First-principles data

With PBEsol, we obtain for La4MgAgPb2 [P4/nmm] (2 + 2 superlattice) a volume of 29.4 Å³/atom.
Calculations on AlAgS2 [#156] with RPA@r2SCAN yield a formation energy of -0.97 eV/atom.
Calculations on ZrCeSr2N4 [#13] (2/2 superlattice) with SCAN+rVV10 (remark: doubtful: it includes the strain energy of another functional's geometry) yield a formation energy of -1.57 eV/atom.
Calculations on SnZr [#63] with PBEsol yield a volume of 22.4 Å³/atom.
With MACE-MPA-0 (machine-learned potential), we obtain for Nb5Cr [Cmmm] a bulk modulus of 186 GPa.
With HISS, we obtain for CuFe3Sb4Te4 [#6] (remark: not the ground state) a largest spin moment on one atom of 2.892 μB.
With r2SCAN, we obtain for BaZn2Bi2 [I4/mmm] a volume of 28.4 Å³/atom.
Calculations on AgCuNb10 [#65] (1/1 superlattice) with mTASK yield a density of states within about 0.4 eV of the Fermi level of 0.884 states/eV per atom.
With mBEEF, we obtain for TaTiMn4B2 [Amm2] (1 + 1 superlattice) a density of states within about 0.4 eV of the Fermi level of 0.703 states/eV per atom, a spin polarisation near the Fermi level of -0.14 % and a largest spin moment on one atom of 0.815 μB.
With HSE06, we obtain for ordered In0.75Ga0.25Te0.25Se0.25S0.5 [#6] (1/1 superlattice) a calculated band gap of 1.43 eV.
With PET-MAD-S 1.6 (machine-learned potential), we obtain for AlWMoNb [#123] (1/1 superlattice) a shear modulus (Hill average) of 78.59 GPa, a Young's modulus (Hill average) of 208.0 GPa, an elastic constant C11 of 332.7 GPa, an elastic constant C12 of 117.9 GPa, an elastic constant C13 of 145.0 GPa and an elastic constant C33 of 284.4 GPa.
Calculations on Al2MgSe4 [#111] with HSE06 yield a lattice constant a of 5.455 Å, a lattice constant c of 5.947 Å, a density of 3.699 g/cm³, a mean distance to the nearest neighbour of 2.431 Å and a mean distance from Al to its 4 nearest neighbours of 2.408 Å.
With LDA, we obtain for Mn4Pt [#87] (remark: not the ground state; doubtful: it includes the strain energy of another functional's geometry) a formation energy of -0.04 eV/atom.
Calculations on Co8Fe2WNb [#115] (2/2 superlattice) with PBEsol yield a net magnetic moment of 0.98 μB/atom.
With r2SCAN+D3(BJ), we obtain for ordered Hf0.5Ti0.5S2 [#164] (3/3 superlattice) a hole mass (harmonic mean over directions) of 1.212 m_e.
Calculations on CrB-type VB [#63] with PBEsol yield a formation energy of -0.89 eV/atom. As measured, it has a formation enthalpy of -138.49 kJ/mol (298 K).
With LDA, we obtain for NaCuMnSe2 [P3m1] a largest spin moment on one atom of 4.066 μB.
With PBEsol, we obtain for ordered CeAuSi0.5Ge0.5 [#156] (1/1 superlattice) a density of 9.992 g/cm³, a mean distance to the nearest neighbour of 2.702 Å, a lattice constant a of 4.323 Å, a lattice constant c of 7.956 Å, a mean distance from Ge to its 3 nearest neighbours of 2.523 Å and a mean distance from Si to its 3 nearest neighbours of 2.497 Å.
With TPSS, we obtain for a two-dimensional (2D) nanosheet of PbAt2 (2L, θ = 180°, At aligned over a deeper At atom) an ionization energy of 5.79 eV.
With TPSS, we obtain for AgAu4Nb [#123] a density of states within about 0.4 eV of the Fermi level of 0.480 states/eV per atom.
Calculations on NbTi [#164] (4/4 superlattice) with HSE06 yield a calculated band gap of 0.00 eV.
Calculations on RhIrSi2 [#31] (2/2 superlattice) with SCAN (remark: doubtful: it includes the strain energy of another functional's geometry) yield a formation energy of -0.82 eV/atom.
With r2SCAN, we obtain for BaAu2AlGa [Pmm2] (1 + 1 superlattice) (remark: doubtful) an extinction coefficient at 589 nm of 3.971.
Calculations on MoAs [#109] with r2SCAN yield an elastic constant C33 of 264.0 GPa, an elastic constant C44 of 88.64 GPa, a Poisson's ratio (Hill average) of 0.290, a longitudinal speed of sound in a polycrystal of 6.091 km/s, a transverse speed of sound in a polycrystal of 3.310 km/s and an elastic Debye temperature of 434.6 K.
With r2SCAN, we obtain for B2 PtAl [Pm-3m] a density of 12.80 g/cm³, a mean distance to the nearest neighbour of 2.655 Å, a lattice constant a of 3.066 Å and a mean distance from Pt to its 8 nearest neighbours of 2.655 Å. When PtAl (P213) is measured, the density is 12.8 g/cm³ (X-ray).
With r2SCAN, we obtain for MnNb5 [#65] a formation energy of 0.06 eV/atom.
Calculations on Ta2CoAgCu4 [P21/m] (2 + 2 superlattice) with EAM (force field) yield a bulk modulus of 139 GPa.
Calculations on Ga2SSe2 [#109] with PET-OMat-S (machine-learned potential) yield a shear modulus (Hill average) of 16.96 GPa, a Young's modulus (Hill average) of 41.92 GPa, an elastic constant C11 of 64.12 GPa, an elastic constant C12 of 15.03 GPa, an elastic constant C13 of 10.33 GPa and an elastic constant C33 of 43.49 GPa.
Calculations on HgNd [#221] with r2SCAN (remark: doubtful: the cells may be in different spin or electronic states, so their differences needn't come from the stated change) yield a density of states within about 0.4 eV of the Fermi level of 2.615 states/eV per atom, a spin polarisation near the Fermi level of 76.93 % and a largest spin moment on one atom of 3.606 μB.
With PET-OMat-S (machine-learned potential), we obtain for ordered Mo0.5W0.5Fe3 [#12] (2/2 superlattice) a shear modulus (Hill average) of 71.31 GPa, a Young's modulus (Hill average) of 189.4 GPa, a Poisson's ratio (Hill average) of 0.328, a longitudinal speed of sound in a polycrystal of 5.212 km/s, a transverse speed of sound in a polycrystal of 2.635 km/s and an elastic Debye temperature of 379.7 K.
Calculations on ordered Ba0.25Sr0.75InAs [#107] with SCAN+rVV10 (remark: doubtful: it includes the strain energy of another functional's geometry) yield a formation energy of -0.84 eV/atom.
With SCAN, we obtain for TiTa [#47] (1/1 superlattice) a density of states within about 0.4 eV of the Fermi level of 1.229 states/eV per atom.